Computed values

Formula & Symmetry & Functional & Remark & Energy of mixing ΔE$_{mix}$ (reference states: YTl$_2$BiS$_4$ and YTl$_2$BiSe$_4$, both in space group P2/m) [meV/atom] \\
\hline
BiTl$_2$YSe$_2$S$_2$ & P2/m & LDA & doubtful: it includes the strain energy of another functional's geometry & 2.062 \\